Simulation summary

r2SCAN run on β-Si₃N₄ (P6₃/m, No. 176), P_Si, most stable geometry for each charge state (remark: not checked against measurements) finished: lowest principal value of the elastic dipole tensor for q = +1, E_F = E_VBM (positive = expansive) = -6.2 eV, intermediate principal component of the defect elastic dipole in charge state +1, Fermi energy at the valence-band maximum, positive for a defect that expands the host = -4.9 eV, P_1 in the +1 charge state for E_F = E_v (elastic dipole principal values ordered P_1 ≥ P_2 ≥ P_3, positive for dilatation of the crystal) = -3.4 eV
r2SCAN + SOC run on RhSi (Pnma) (remark: not checked against measurements) finished: electron-phonon interaction constant lambda = 0.324, λ_tr along the a axis = 0.372, transport e-ph coupling strength in the b direction, λ_tr,b = 0.310, transport electron-phonon coupling constant λ_tr along c = 0.355, ω_log = 15.0 meV
B3LYP-D4/C-PCM with no outer waters run on [SbCl₆]⁻(aq), S = 0 state in an octahedral environment finished: max. harmonic vib. freq. = 305 cm⁻¹
harmonic transition-state theory on RPBE//rev-vdW-DF2 run on Mo(111) surface reaction step MoO₂Cl₂(s) + SiH₃(s) → MoO₂Cl(s) + SiH₃Cl(s), with (s) denoting an adsorbed surface species (remark: only an estimate, as no saddle converged) finished: log10 of the forward rate constant in s⁻¹ at 200 °C, per site at unit coverages = -10.4, log10 of the forward rate constant in s⁻¹ at 300 °C, per site at unit coverages = -6.0, log10 of the forward rate constant in s⁻¹ at 400 °C, per site at unit coverages = -2.9, log10 of the reverse rate coefficient in s⁻¹ per surface site at 300 °C, for unit coverages of the reacting species = 3.3
r2SCAN + SOC run on LiMo₆S₈ (R3̄, No. 148), r²SCAN geometry finished: ρλ along the a axis at constant λ = 39.4 ×10⁻¹⁶ Ω m², c-axis ρ₀λ figure of merit in the constant-mean-free-path approximation = 28.8 ×10⁻¹⁶ Ω m², ρ×λ figure of merit (constant mean free path, from the isotropic average of the conductivity tensor) = 35.1 ×10⁻¹⁶ Ω m²
ωB97M-V//ωB97X-D3(BJ) run on gas-phase dissociative electron attachment e⁻ + SnCl4(NMe3) → SnCl4⁻ + NMe3 (remark: not checked against measurements) finished: thermochemical reaction threshold ΔE(0 K) = -1.63 eV
PBEsol (partly with r2SCAN force constants) + T-matrix run on 4H-SiC, carbon vacancies, 4H polytype, quasicubic carbon site, +2 charge state (remark: not checked against measurements; the defect's scattering is probably a little low; a weak resonance can come from the cell's size; from a small supercell, whose images affect the defect strongly; a lower structure may have been missed; this charge state may not be the stable one) finished: frequency of resonant phonon scattering = 4.8 THz
PBEsol run on LiPdIn2 (Fm-3m), r2SCAN structure finished: ρ₀λ product (constant mean free path approximation) = 12.1 ×10⁻¹⁶ Ω m²
rev-vdW-DF2 run on SiH₃CH₃ on the silicon-terminated PtSi(011) surface, Miller index referred to axes b < a < c finished: ΔZPE_ads = 0.01 eV, adsorbate net charge from Bader charge analysis = -0.03 e, adsorption-induced work function shift Δφ for a surface area of 1.58 nm² per adsorbate = -0.05 eV, highest-frequency harmonic mode of the adsorbate = 3020 cm⁻¹
HISS run on F-for-O substitution in amorphous In-Ga oxide with 1 In to every 1 Ga, threefold O site in the pristine host with Ga at 1.83 Å and In at 2.09 and 2.10 Å, E_F = E_C, ½F₂ and ½O₂ as references (remark: a learned potential made the glass; not checked against measurements; one site in one model; the ion has left its site, so it's more like an interstitial near a neutral vacancy) finished: formation energy in charge state -1 = 0.58 eV
a collision-limit estimate on r2SCAN-D4//PBE0-D3(BJ) with Lindemann falloff run on gas-phase reaction SiI3OH → SiI2OH + I (remark: not checked against measurements) finished: upper-limit log10 k (k in s⁻¹) at 300 °C with 100 Pa of N₂ as bath gas = -8.2
RPBE//r2SCAN+rVV10 run on bare ruthenium(0001), reaction EtSH → SEt* + H* (by S-H scission; EtSH = ethanethiol), supercell area of 1.01 nm² (remark: r2SCAN+rVV10 missed its lab check on barriers) finished: activation barrier from the adsorbed state = 0.17 eV, apparent barrier (transition state vs. separated reactants) = -0.54 eV
RPBE//r2SCAN+rVV10 run on clean TiN(100), reaction SiH4 → SiH3* + H* (dissociative adsorption), surface supercell of 1.16 nm² (remark: r2SCAN+rVV10 missed its lab check on barriers; its electronic state is in doubt) finished: activation energy from the adsorbed state = 0.67 eV, apparent activation energy (TS relative to the separated reactants) = 0.96 eV, activation energy of the reverse reaction = 0.43 eV, ΔE‡_overall, largest rise from any state to a subsequent one = 0.96 eV
ωB97M-V//ωB97X-D3(BJ) run on the gas-phase dissociative electron attachment e⁻ + SnClBr → SnCl + Br⁻ (remark: not checked against measurements) finished: thermochemical reaction threshold ΔE(0 K) = 0.04 eV
PBE0-D3(BJ)//ωB97X-D3(BJ) run on gas-phase dissociative ionization e⁻ + GaMe2Br → GaMeBr⁺ + CH3 + 2 e⁻ (remark: not checked against measurements) finished: thermochemical reaction threshold ΔE(0 K) = 9.94 eV
RPBE-D3//r2SCAN+rVV10 run on atomic F adsorbed on GaN(0001), with three Cl for every four top Ga atoms, coverage 0.95 per nm² (remark: not checked against measurements; the slab has an unscreened polarization field; at best metastable, as a reacted form is lower in r2SCAN+rVV10) finished: adsorption energy, negative when adsorption is favourable = -2.39 eV, E_ads (vs. ½ F₂) = -1.41 eV
HSE06 run on O vacancy near the amorphous Al₂O₃/amorphous InGaZn₄O₇ interface, 0.7 Å from interface 1 on the amorphous Al₂O₃ side (remark: one site in one model; one charge is only metastable; includes a wider rearrangement of the stack; this method missed its lab check) finished: +1/0 CTL referenced to the VBM of amorphous InGaZn₄O₇ = 2.48 eV
r2SCAN + Landauer transport run on Σ53 (6-41)[11-2] symmetric tilt grain boundary in fcc Rh (remark: this method missed its lab check) finished: RA product = 0.344 fΩ m², average reflection probability R = 44.5 %, G/A (Landauer) = 1.294 ×10¹⁵ S/m²
PBEsol ΔSCF on r2SCAN+rVV10 geometries run on bare Si0.5Ge0.5(100), with buckled dimers (p(2×2)), C atom (in C2H5; bonded to 3 H and C) of reacted AlEt3 (split into C4H10Al (on Ge) and C2H5 (on Si)), coverage 0.82 per nm² (remark: its lab check passed, but had no case like this; one random arrangement of the alloy; other products may be lower) finished: C 1s binding energy (referenced to the vacuum level of the adsorbate-free surface, calibrated to one measured line) = 289.31 eV
PBEsol run on tetragonal ZrO₂ (P42/nmc) with cation sites 3.12% occupied by Ca and O sites 1.56% vacant for compensation and 1.56% vacant uncompensated, no applied stress, one SQS realization with cell contents Zr₃₁CaO₆₂ (remark: not checked against measurements) finished: calculated band gap (counting any defect levels) = 1.10 eV
r2SCAN on PBEsol geometries run on NiSi₂ (Fm3̄m, No. 225), randomly located hydrogen interstitial defects (H_i), defect-to-lattice-site ratio 2.9:100 finished: estimated relative weight of Ni states in the Fermi-level PDOS = 66 %, estimated relative weight of Si states in the Fermi-level PDOS = 34 %, estimated relative weight of H states in the Fermi-level PDOS = 0.0 %
optB88-vdW//r2SCAN+rVV10 run on bare copper(111), reaction [C5H4N]* + Hf(NEtMe)4 → NEtMe* + [C5H4N]Hf(NEtMe)3* (Hf(NEtMe)4 = tetrakis(ethylmethylamido)hafnium) at a full inhibitor layer of pyridine (bound by pyridine → C5H4N* + ½ H2; 4.7 per nm²), less one molecule per cell,, supercell area of 1.48 nm² (remark: not checked against measurements; a surface atom is drawn up, over an unknown barrier; from a constrained structure, not a true saddle) finished: apparent barrier (transition state vs. separated reactants) = 1.44 eV, activation barrier from the adsorbed state = 2.75 eV
r2SCAN run on amorphous In-Ga mixed oxide with a molar In-to-Ga ratio of 3:1, Ga atom (bonded to 4 O; to 5 O without the defect; 2.40 Å from the defect) at an O vacancy (charge 0; the missing O was bonded to 1 In and 2 Ga; nearest metals Ga at 1.5 Å, In at 1.9 Å, Ga at 2.4 Å, Ga at 2.7 Å and Ga at 3.5 Å) (remark: not checked against measurements; a learned potential made the glass; with the core hole its sign may differ) finished: ΔE_B(Ga 1s, initial state) with respect to the pristine-film Ga average = 0.37 eV, initial-state gallium 1s core-electron binding energy minus that of the same atom without the defect = 0.40 eV
r2SCAN+rVV10 run on a bilayer of MoSSe (Se-Mo-S from the bottom) on WSe2 with its upper layer shifted 1/6 of the cell's long diagonal from AbA AbA stacking, sites lettered from the bottom, anions in capitals, strained to a common lattice, AbA BcB is at 1/3 (remark: not checked against measurements) finished: energy measured from that of the AbA BcB registry = 41.84 meV per unit cell, distance from the top atomic plane of the lower layer to the bottom atomic plane of the upper layer = 3.632 Å, electrostatic potential offset between vacuum plateaus (top minus bottom) = -754.4 mV
DLPNO-CCSD(T)/CBS//B3LYP-D4 plus ωB97M-V/SMD solvation run on aqueous process that converts HCl + Zn(OH)(OSn(OH)₃)(H₂O)₂ to SnCl(OH)₃ + Zn(OH)₂(H₂O)₂, pure water as a continuum only, non-dissociated solutes at 1 mol/L (remark: checked against only a few measurements) finished: ΔG_rxn at 25 °C = -53.7 kJ/mol
r2SCAN+rVV10 run on hydroxylated (101) surface of α-cristobalite SiO₂, 4.9 OH nm⁻², all single silanols, reaction O-AlMe2* → O-Al(CH2)* + CH4 (hydrogen transfer between ligands; following O-H* + AlMe3 → O-AlMe2* + CH4; the grafted Al is bonded to one O and one OH of the surface), surface supercell of 1.63 nm² (remark: not checked against measurements; a lower path may exist; other bonds change too) finished: reverse reaction barrier relative to the adsorbed product state = 4.06 eV
PBEsol run on SrTiO₃ with the perovskite structure, (001) film clamped to the lattice of SrVO3, space group I4cm, pseudocubic axes a ≤ b, single domain at 0 K and fixed strain (remark: the same calculation in r2SCAN+rVV10 missed its lab check; the cell is polar, so this may be a frozen ferroelectric's response; omits the quantum motion that keeps real SrTiO3 non-polar) finished: mean static dielectric constant ε_0 = 96.8, zero-frequency dielectric constant for E ⊥ film plane = 51.5, zero-frequency relative permittivity along a = 120, static dielectric constant along b = 120, static ε_r along c = 51.5
ωB97X-D3(BJ) run on gaseous Ru(EtCp)(CO), name: carbonyl(ethylcyclopentadienyl)ruthenium finished: net atomic charge of ruthenium in the Hirshfeld scheme = 0.26 e, EtCp ligand charge (Hirshfeld) = -0.10 e, total Hirshfeld charge of the carbon monoxide ligand = -0.17 e, Ru Hirshfeld spin population = 0.74, Hirshfeld spin population on the ethylcyclopentadienyl ligand = 0.14, carbonyl ligand Hirshfeld spin population = 0.12
CCSD(T)//PBE0-D3(BJ) run on gas-phase reaction Hf(NHMe)(OMe)3 → HfH(OMe)3 + HN=CH2 (remark: not checked against measurements; the saddle lies below the separated products) finished: Δ‡H at 298 K (one step) = 180.4 kJ/mol
rev-vdW-DF2 run on interstitial F in the subsurface of Al/Ir-terminated IrAl(110), least tightly bound of 5 adsorbed F per cell (9.8 per nm²), incorporated at its most favorable site 2.15 to 4.3 Å into the slab, with the others kept on the surface (remark: the layer reconstructs the surface, and other reconstructions may be lower; a whole plane shifted sideways, so it may depend on the slab's size; metastable, as a structure with a displaced host atom lies over 1 eV lower) finished: vertical position of F above the clean surface's outermost atoms = -2.76 Å, F–Al nearest-neighbour distance = 1.79 Å, nearest-neighbor F–F distance between this atom and the rest of the layer = 4.89 Å, net Bader charge of F = -0.93 e
HSE06 on r2SCAN+rVV10 geometries run on Si-doped antipolar orthorhombic Pbca Hf₀.₅Zr₀.₅O₂ with 9.38% of the cation sites occupied by Si, no applied stress, one SQS realization with cell contents Zr₁₅Hf₁₄Si₃O₆₄ (remark: not checked against measurements) finished: calculated band gap (counting any defect levels) = 5.20 eV
r2SCAN-D4/SMD//B3LYP-D4 run on cleavage of the Si–N bond of the silicon nitride cluster model Si(NH₂)₂F-NHSiH₃ by HF in aqueous solution, with 3 extra explicit water molecules and 1 M etchant, via an associative route (remark: this method missed its lab check; probably overstates the barrier, as another protonated group would leave first; another path, with a much lower barrier, may be taken instead; ωB97M-V's Si-N barriers are far below those from measured etch rates) finished: Gibbs free energy barrier at 25 °C (largest rise from the reactants or any preceding minimum) = 53.4 kJ/mol, log₁₀(k_TST/s⁻¹) per bond (25 °C, [etchant] = 1 M) = 3.4